We ran r2SCAN+SOC on HfV6P4 (P-6m2, no. 187) and found that its density of states within about 0.4 eV of the Fermi level is 0.786 states/eV per atom.

When the Cs2TiF4Cl2 (010) surface (C2/m, no. 12) (13.7 Å film) is calculated with DFT-PBEsol, the surface energy is 0.12 J/m2.

When the V8Mo4Cr (100) surface (C2/m, no. 12) (8.5 Å film) is calculated with DFT-r2SCAN, the work function is 3.87 eV.

We ran revM06 on Zn3Hg2Se2Te3 (Cm, no. 8) and found that its theoretical band gap is 2.32 eV.

When a neutral Cu vacancy (next to 8 Cu and 4 Ni) in RhNiCu6 (P4/mmm) (32-atom cell) is calculated with DFT-r2SCAN, the mean outward shift of the defect site's first shell of neighbours is -0.026 Å and the largest shift of a host atom is 0.040 Å.

When MgPd2Ag6 (C2/m) is calculated with EAM (force field), the shear modulus (Hill average) is 29.23 GPa, the Young's modulus (Hill average) is 79.96 GPa, the Poisson's ratio (Hill average) is 0.368, the longitudinal speed of sound in a polycrystal is 3.810 km/s, the transverse speed of sound in a polycrystal is 1.742 km/s and the elastic Debye temperature is 227.6 K.

When a neutral H-site vacancy (site 2 of 3) in MnC6N6H8O2 (C2/m, no. 12) (46-atom cell) is calculated with PBEsol+DMFT, the largest lasting moment of a d shell in the paramagnet is 4.788 μB and the largest instantaneous moment of a d shell is 4.809 μB.

We ran DFT-PBEsol on a (110)-oriented film of LiNi2Si (about 10 Å thick, with Cu for the outermost Li) and found that its mean distance to the nearest neighbour is 2.337 Å, its height between the outermost atoms is 8.026 Å and its distance from a replaced site to the nearest atom of the rest of the film is 2.436 Å.